Calculated properties

Crystal & Space group & System & Method & Density of states within about 0.4 eV of the Fermi level [states/eV per atom] \\
\hline
AgAuCuGa2 & Fmm2 & - & r2SCAN+SOC & 0.285 \\
triclinic Sb1 Sc5 Te5 & P-1, #2 & neutral missing Sc atom (site 3 of 3), 33 atoms per supercell & r²SCAN & 0.322 \\